Calculated properties

Crystal & Symmetry & Theory & Effective mass of electrons [m_0] \\
\hline
Li₄CuNBr₂ & Immm, orthorhombic & r2SCAN & 0.40 \\